First-principles data

HSE06 run on rhombohedral LaAlO3 (R-3c), N on O's site next to interstitial H, in its lowest form at each charge (remark: rough, as the host's stress is far from linear; the pair may not be bound; it may have changed its form; not checked against measurements) finished: ΔE_form (-2% biaxial strain, (001) plane, q = -2, EF at VBM) = 263 meV, ΔE_form (+1% strain, uniaxial stress ∥ [100], q = -2, EF at VBM, most stable orientation) = -134 meV